Compound, Symmetry, Case, Method, Mean distance from Bi to its 6 nearest neighbours [Å]
Ru2BiSb, Pmc21, 1 + 1 superlattice, r²SCAN, 2.724